* AgZnAl2 [P4mm]: r²SCAN electron occupation of the 4d subshell per silver atom 9.8, Ag 4d-band center vs. E_F (occupied states) -5.60 eV, electron occupation of the 3d subshell per zinc atom 10, Zn 3d-band center vs. E_F (occupied states) -7.83 eV, electron occupation of the 3p subshell per aluminum atom 2.4, Al 3p-band center vs. E_F (occupied states) -4.38 eV
* tetragonal Ag15Al4Sn [P4/mmm]: r²SCAN electron occupation of the 5p subshell per tin atom 3.1, Sn 5p-band center vs. E_F (occupied states) -3.31 eV
* orthorhombic Ba3In9Sn2 [Immm]: r²SCAN electron occupation of the 5p subshell per barium atom 5.9, Ba 5p-band center vs. E_F (occupied states) -14.06 eV, electron occupation of the 5s subshell per indium atom 1.3, In 5s-band center vs. E_F (occupied states) -5.34 eV, electron occupation of the 5p subshell per indium atom 2.2, In 5p-band center vs. E_F (occupied states) -2.80 eV
* trigonal MgCo(OH)2Cl2 [P3m1]: r2SCAN+U+rVV10 electron occupation of the 3p subshell per chlorine atom 5.7, occupied Cl 3p band center relative to the valence band maximum -2.28 eV
* monoclinic Ca3La4Co2 [C2/m]: r²SCAN electron occupation of the 5d subshell per lanthanum atom 2.4, La 5d-band center vs. E_F (occupied states) -1.47 eV, electron occupation of the 4f subshell per lanthanum atom 0.2, La 4f-band center vs. E_F (occupied states) -1.45 eV, electron occupation of the 3d subshell per cobalt atom 8.0, Co 3d-band center vs. E_F (occupied states) -1.69 eV
* orthorhombic Mg5InSn6 [Immm]: r²SCAN electron occupation of the 5p subshell per tin atom 3.1, Sn 5p-band center vs. E_F (occupied states) -3.07 eV
* triclinic MnTiV2O6 [P1]: r2SCAN+U electron occupation of the 2p subshell per oxygen atom 5.0, occupied O 2p band center relative to the valence band maximum -4.54 eV
* Mg6NiPd5 [Cmmm]: r²SCAN electron occupation of the 3d subshell per nickel atom 9.1, Ni 3d-band center vs. E_F (occupied states) -1.49 eV, electron occupation of the 4d subshell per palladium atom 9.6, Pd 4d-band center vs. E_F (occupied states) -3.37 eV